Computed values

polar orthorhombic ZrO2 with Te substituting for 3.12% of the cations, stress-free, single Zr31TeO64 special quasirandom structure, collective polarization reversal through the Pbcm intermediate with oxygen crossing the cation planes by GGA-PBEsol (remark: the same calculation in r2SCAN+rVV10 missed its lab check; real films switch at far lower fields) -> theoretical intrinsic coercivity from the steepest slope of the polarization-reversal path, forward 15.0 MV/cm, Ec (intrinsic, max. path slope, backward) 14.9 MV/cm
polar orthorhombic (Pca21) Hf0.5Zr0.5O2 with Y on 6.25% of the cation sites and compensating vacancies on 1.56% of the O sites, (001) film at -2% biaxial strain, one quasi-random Hf15Zr15Y2O63 cell, uniform polarization reversal through the tetragonal structure by GGA-PBEsol (remark: the same calculation in r2SCAN+rVV10 missed its lab check; real films switch at far lower fields) -> theoretical intrinsic coercivity from the steepest slope of the polarization-reversal path, forward 9.8 MV/cm, Ec (intrinsic, max. path slope, backward) 7.1 MV/cm